formula, system, theory, remark, seg. energy w.r.t. mid-film (negative means favorable) [eV per La]
"t-ZrO2 (101) slab in vacuum (P42/nmc, 6 cation layers)", "indexed on a 3.6 × 3.6 × 5.2 Å cell, bare, doped with 1 La for Zr and 1 F for O per 45 Å² cell, dopants in the outermost cation layer", one-shot HSE06 on r2SCAN+rVV10 orbitals and geometries, the same calculation in r2SCAN+rVV10 missed its lab check, -2.003
unsupported (100) nanosheet comprising 6 cationic layers of orthorhombic Pca21-Hf0.5Zr0.5O2, "polar axis c, Hf and Zr in alternate planes, 1×2 cell, bare, doped with 1 La for Hf and 1 F for O per 51 Å² cell, dopants in the second cation layer at the face with the lower vacuum level before doping", r2SCAN+rVV10, this method missed its lab check, -0.459
"substrate-free HfO2 film 6 cation layers thick, cut parallel to the (001) plane of the antipolar Pbca crystal", "indexed on a 10.0 × 5.2 × 5.0 Å cell, bare, doped with 1 La for Hf and 1 interstitial H per 52 Å² cell, dopants in the outermost cation layer", LDA on r2SCAN+rVV10 geometries, the same calculation in r2SCAN+rVV10 missed its lab check; includes a rearrangement of a face with the dopants in the middle, -2.344